Computed values

Compound  Space group  Functional  E(VB) − E(VB−1) [eV]
La6OsCl10 (lanthanum osmium chloride)  P-1, no. 2  r2SCAN+rVV10  0.17
Ba2BiPaS6 (barium bismuth protactinium sulfide)  C2/m, no. 12  r2SCAN+rVV10  0.17
AgCuGa2O4 (silver copper gallium oxide)  P-6m2, no. 187  r2SCAN  0.84
C13H17FO3S  P21  r2SCAN+rVV10  0.11
Ba2Ag2AsP  P-6m2  r2SCAN+rVV10  0.00
Ra3CaPb2O6 (radium calcium lead oxide)  P-3m1, no. 164  r2SCAN  0.12
Cs3La2BiSe6 (cesium lanthanum bismuth selenide)  C2/m, no. 12  r2SCAN+rVV10  0.06
ordered GaAs0.875P0.125  F-43m, no. 216  r2SCAN  0.00